DFT results

r²SCAN gives ordered HgGe0.5Si0.5As2 [I-42m, #121] (using the Hg2SnSiAs4 cell parameters) a N(E) within ~0.2 eV of E_F of 0.207 states/eV per atom.
LDA gives FeSi [Pm-3m] (+0.5% biaxial strain in the (111) plane) (remark: doubtful: the k-mesh, or the interpolation on it, may be too coarse) a N(E) within ~0.2 eV of E_F of 0.354 states/eV per atom and an average band velocity magnitude at E_F of 1.727 10⁵ m/s.
WC predicts that FePt6Au [P4/mmm] (remark: doubtful) has a N(E) within ~0.2 eV of E_F of 0.899 states/eV per atom and a spin polarization near E_F of -12.58 %.
LDA gives NbWS4 [P-6m2, #187] a N(E) within ~0.2 eV of E_F of 0.449 states/eV per atom.
v2-sregTM predicts that SnAg2SbSe4 [P2/m, #10] (-3.6% biaxial strain parallel to (001)) has a N(E) within ~0.2 eV of E_F of 0.198 states/eV per atom.
MS0 gives Ni3Ti5 [P4/mmm, #123] (+1.2% biaxial strain parallel to (001)) a N(E) within ~0.2 eV of E_F of 0.921 states/eV per atom.
r²SCAN gives δ-SnAu [P6_3/mmc, #194] (+2% (0001) biaxial strain, out-of-plane dimension fixed) a N(E) within ~0.2 eV of E_F of 0.325 states/eV per atom, an average band velocity magnitude at E_F of 11.88 10⁵ m/s, a total energy per atom referenced to zero strain of 10.36 meV atom⁻¹ and an average in-plane stress (tensile positive) of 3.412 GPa.
WC predicts that ScRhIn5 [P4/mmm] has a N(E) within ~0.2 eV of E_F of 0.327 states/eV per atom.
r²SCAN gives TaGe [P213] a N(E) within ~0.2 eV of E_F of 0.284 states/eV per atom.
HSE12 predicts that W6TaNb2 [C2/m, #12] has a N(E) within ~0.2 eV of E_F of 0.332 states/eV per atom.
HSE06 gives CoTi2 [I4/mmm, #139] (under uniaxial strain of +1.2% in the [110] direction) a N(E) within ~0.2 eV of E_F of 0.540 states/eV per atom, a spin polarization near E_F of 15.91 %, a maximum local spin moment of 1.671 Bohr magnetons, a total energy per atom referenced to zero strain of 1.345 meV atom⁻¹ and a σ_uniaxial (tensile > 0) of 2.293 GPa.
r²SCAN predicts that MoNi2Ga [P4/mmm] has a N(E) within ~0.2 eV of E_F of 0.777 states/eV per atom, an average band velocity magnitude at E_F of 3.918 10⁵ m/s, a G_H of 89.74 GPa, an isotropic Young's modulus in the Voigt–Reuss–Hill (VRH) scheme of 236.3 GPa, a C11 of 335.0 GPa and a C12 of 138.4 GPa.
LDA predicts that 1T-TiS2 has a N(E) within ~0.2 eV of E_F of 0.183 states/eV per atom and an average band velocity magnitude at E_F of 2.838 10⁵ m/s.
HSE06 gives VAl4 [I4/m] a N(E) within ~0.2 eV of E_F of 0.366 states/eV per atom.
PBEsol+SOC predicts that MnTe [P4_2/mnm, #136] (remark: not the ground state) has a N(E) within ~0.2 eV of E_F of 0.531 states/eV per atom, a maximum local spin moment of 4.269 Bohr magnetons and a largest magnitude of the atomic orbital moment μ_L of 0.026 Bohr magnetons. In the lab, MnTe (NiAs type, P63/mmc) shows an ordered moment of 5 μB (for Mn).
LDA gives In2CuAg2 [C2/m, #12] (+3% (010) biaxial strain, out-of-plane dimension fixed) a N(E) within ~0.2 eV of E_F of 0.302 states/eV per atom, a total energy per atom referenced to zero strain of 20.37 meV atom⁻¹ and an average in-plane stress (tensile positive) of 5.501 GPa.
LDA predicts that Ni6CuGe [P-6m2] (+3% uniaxial strain along [1-100]) has a N(E) within ~0.2 eV of E_F of 1.427 states/eV per atom, a spin polarization near E_F of -25.16 % and a maximum local spin moment of 0.177 Bohr magnetons.
WC gives ZnPd3Sr2Ge4 [P-4m2, #115] a N(E) within ~0.2 eV of E_F of 0.450 states/eV per atom.
LDA gives WZrS3Se [Pm, #6] (under uniaxial strain of +4.5% in the [001] direction) a N(E) within ~0.2 eV of E_F of 0.668 states/eV per atom.
BLYP gives NbAl2BaO6 [I-42m, #121] (P = 6 GPa) a N(E) within ~0.2 eV of E_F of 0.561 states/eV per atom.
WC gives hcp Ta [P6_3/mmc, #194] a N(E) within ~0.2 eV of E_F of 1.304 states/eV per atom.
HISS+SOC gives NiZrSi3 [Cmmm, #65] (P = 6 GPa) a N(E) within ~0.2 eV of E_F of 0.156 states/eV per atom.
HSE06 predicts that SnPt2Pu2 [P4/mbm, #127] has a N(E) within ~0.2 eV of E_F of 0.451 states/eV per atom, a spin polarization near E_F of 28.36 % and a maximum local spin moment of 4.785 Bohr magnetons.
rSCAN gives SnS [P6_3/mmc, #194] a N(E) within ~0.2 eV of E_F of 0.138 states/eV per atom.